Simulation summary

Q: What does DD-RSH-CAM+SOC give for chalcopyrite BeCN₂?
A: The computed smallest direct gap is 6.123 eV.

Task: estimate the r²SCAN result for CaBiAsO6 [P312].
Answer: computed smallest direct gap 2.413 eV